Computed values

Task: estimate the HSE06 result for KZn2GaTe4 (I-42m).
Answer: net magnetization 0.0 μB per atom

Task: estimate the r²SCAN+rVV10 result for BeLi2SiO4 (010) (#7) (atoms: as cut, against: water).
Answer: ionization energy (IE) calculated with a semilocal XC functional 6.67 eV and electron affinity χ from a semilocal functional -0.21 eV

Q: What does r²SCAN+rVV10 give for La(CN2)Cl (P21/m)?
A: The mass density is 4.50 g/cm3, the formation energy with respect to competing phases is -65 meV per atom and the E_coh is 6.10 eV per atom.

Q: What does HSE06+D3 give for orthorhombic Nd2S3?
A: The mass density is 5.63 g/cm3 and the formation energy with respect to competing phases is -88 meV per atom.
As measured, it has a density of 5.49 g/cm³ (orthorhombic).

Q: What does HSE06 give for In3ScS6 (#141)?
A: The net magnetization is 0.0 μB per atom.

Q: What does r²SCAN give for Ni2Fe5 (001) (#139)?
A: The E_ads(O) from r2SCAN is -0.09 eV, the E_ads(C) from r2SCAN is 1.91 eV and the r²SCAN adsorption energy difference ΔE_C* − ΔE_O* is 2.00 eV.

Task: estimate the r²SCAN result for ordered In0.5Ga0.5N (#122).
Answer: mean atomic volume 13 A^3/atom

Task: estimate the r²SCAN+rVV10 result for P at an interstitial site in Th5Pr3As8 (#166) (remark: sensitive to the k-mesh).
Answer: binding energy of an extra phosphorus atom to the host lattice -1.44 eV

Task: estimate the r²SCAN+rVV10 result for BeNd2Sb4 (#115).
Answer: mass density 7.16 g/cm3, formation energy with respect to competing phases -6 meV per atom and N(E_F) 0.31 per eV per atom

Task: estimate the r²SCAN+rVV10 result for CoZn3Hg8Te12 (11-1) (#1) (remark: may be polar).
Answer: specific surface energy 0.4 J/m²

Task: estimate the r²SCAN+rVV10 result for a neutral N vacancy in MgCrN2 (R-3m) (N-rich).
Answer: formation energy 0.9 eV

Q: What does r²SCAN+rVV10 give for Ga2SbTe3 (#71)?
A: The shear modulus μ is 23 GPa and the Young's modulus is 60 GPa.

Q: What does HSE06 give for CsYS2 (R-3m)?
A: The computed bandgap is 3.1 eV.

Task: estimate the r²SCAN+rVV10 result for Bi3Ca4 (#220).
Answer: mean atomic volume 32 A^3/atom

Q: What does the Bethe-Salpeter equation (on r²SCAN's bands) give for Ba3Te2O9 (#194) (gap: HSE06)?
A: The BSE-calculated electron–hole binding energy of the lowest-lying spin-singlet exciton is 0.828 eV, the energy of the first bright exciton relative to the lowest singlet exciton is 569 meV, the energy of the first non-dark singlet exciton relative to the lowest singlet is 205 meV, the total oscillator strength density of the lowest-lying bright exciton is 1.23 per nm³, the oscillator strength of the first bright exciton along its strongest polarization direction is 3.7 per nm³ and the singlet–triplet exchange splitting of the lowest exciton is 231.3 meV.

Task: estimate the r²SCAN result for NbZr3C4 (#12).
Answer: shear modulus μ 190 GPa and Young's modulus 455 GPa